Formula; Case; Functional; Remark; Result
reaction MoH2Cp2* → MoHCp2* + H* on Mo(321) precovered with 6.6 CO per nm²; slab area 1.67 × 10⁻¹⁴ cm² per cell; RPBE//rev-vdW-DF2; -; "energy of the transition state relative to the gas-phase reactant -0.11 eV; energy of the transition state less that on the clean surface, both relative to the gas 1.98 eV"
dissociation of adsorbed CH3CH2OH into CH3CHOH* and H* on Ru(0001) bearing 1.3 2,4-dimethylpentadienyl per nm²; 1.59 nm² cell, dmpd: 2,4-dimethylpentadienyl; RPBE//rev-vdW-DF2; any barrier to entering the layer is left out; energy of the transition state relative to the gas-phase reactant 1.02 eV